Simulation summary

Ti$_{4}$Co$_{3}$Pd(11$\bar{2}$0) slab (R$\bar{3}$m), 4.2 Å film; PBEsol; ⟨d$_{NN}$⟩: 2.366 Å; z$_{max}$ − z$_{min}$ of the slab's atomic positions: 2.212 Å; smallest interatomic separation: 2.300 Å
InSn$_{3}$(11$\bar{2}$0) slab (P$\bar{6}$m2), 8.2 Å film; PBEsol; ⟨d$_{NN}$⟩: 3.115 Å; z$_{max}$ − z$_{min}$ of the slab's atomic positions: 6.341 Å; smallest interatomic separation: 3.098 Å
TiCu2 (P63/mmc), (10-10) surface, 8.3 Å film; r2SCAN; ⟨d$_{NN}$⟩: 2.500 Å; z$_{max}$ − z$_{min}$ of the slab's atomic positions: 7.050 Å; smallest interatomic separation: 2.342 Å
SrCu$_{3}$Si$_{2}$(10$\bar{1}$0) slab (P6$_{3}$/mmc), 3.5 Å film; r2SCAN; ⟨d$_{NN}$⟩: 2.433 Å; z$_{max}$ − z$_{min}$ of the slab's atomic positions: 2.491 Å; smallest interatomic separation: 2.295 Å
BeCd2SeTe2 (I-4m2), (100) surface, 6.4 Å film; HSE06; ⟨d$_{NN}$⟩: 2.531 Å; z$_{max}$ − z$_{min}$ of the slab's atomic positions: 4.768 Å; smallest interatomic separation: 2.387 Å
1T-SnSSe, 2D sheet, 1 layer; r2SCAN+D3(BJ); ⟨d$_{NN}$⟩: 2.627 Å; out-of-plane distance between the outermost atoms: 3.042 Å; cell length a: 3.740 Å
SrPtZn (P63/mmc), (11-20) surface, 6.5 Å film; r2SCAN; ⟨d$_{NN}$⟩: 2.710 Å; z$_{max}$ − z$_{min}$ of the slab's atomic positions: 4.253 Å; smallest interatomic separation: 2.415 Å
Mn$_{2}$Rh$_{3}$Ge(010) slab (Cmmm), 12.8 Å film; PBEsol; ⟨d$_{NN}$⟩: 2.526 Å; z$_{max}$ − z$_{min}$ of the slab's atomic positions: 10.78 Å; smallest interatomic separation: 2.449 Å
CuGaOS(001) slab (P2$_{1}$/c), 14.7 Å film; HSE06; ⟨d$_{NN}$⟩: 2.031 Å; z$_{max}$ − z$_{min}$ of the slab's atomic positions: 15.18 Å; smallest interatomic separation: 1.769 Å
W$_{2}$Al(11$\bar{2}$0) slab (P$\bar{3}$m1), 6.6 Å film; r2SCAN; ⟨d$_{NN}$⟩: 2.616 Å; z$_{max}$ − z$_{min}$ of the slab's atomic positions: 4.711 Å; smallest interatomic separation: 2.563 Å
InAl$_{4}$P$_{2}$As$_{3}$(010) slab (Cm), 4.0 Å film; HSE06; ⟨d$_{NN}$⟩: 2.352 Å; z$_{max}$ − z$_{min}$ of the slab's atomic positions: 2.786 Å; smallest interatomic separation: 2.284 Å
Cs$_{2}$VF$_{4}$(100) slab (I4/mmm), 8.5 Å film; HSE06 (remark: not the ground state); ⟨d$_{NN}$⟩: 2.330 Å; z$_{max}$ − z$_{min}$ of the slab's atomic positions: 6.802 Å; smallest interatomic separation: 2.052 Å